Computed values

r²SCAN+rVV10 run on monoclinic AgGe2AsSe6 (C2/c) finished: first-neighbor distance r(Ge–Se) = 2.36 Å, first-neighbor distance r(As–Se) = 2.44 Å, first-neighbor distance r(Ag–Se) = 2.54 Å
r²SCAN+rVV10 run on trigonal YO (P-3m1) finished: effective mass of electrons = 0.68 m0
r²SCAN+rVV10 run on K2NdAcTe4 (P2/m) (remark: 4f levels left out) finished: formation energy relative to the convex hull = 7 meV atom⁻¹, crystal density = 5.13 g cm⁻³, formation enthalpy with spin-orbit coupling = -1.692 eV/atom
r²SCAN+rVV10 run on wurtzite HgSe finished: percentage of solar radiation absorbed by an opaque slab = 71 %, visible light transmission (VLT) through a 10 nm film = 53 %, width of the hyperbolic region = 0.00 eV, absorptive part ε2 of the interband dielectric function averaged from 800 to 2500 nm = 3.8